Simulation summary

Q: What does PBEsol+D3(BJ) give for Cd2Al2S4Se (#164)?
A: The calculated band gap is 0.4 eV.

Q: What does r2SCAN give for Pb2Te2Se (#63) (remark: doubtful: it relaxed to a cell whose proportions differ from the given one's by over 8%)?
A: The calculated band gap is 0.0 eV.